DFT results

Formula  Case  Functional  Remark  Stable defect charge from VBM to CBM of amorphous In3GaZn2O8 [e]
oxygen vacancy near the a-Al2O3/a-In3GaZn2O8 interface  a-Al2O3 side of interface 1, d = 1.3 Å  r²SCAN  one site in one model; shallow levels aren't counted; a nearby site is lower; a lower state of another sort isn't counted; a lower structure may be missing  2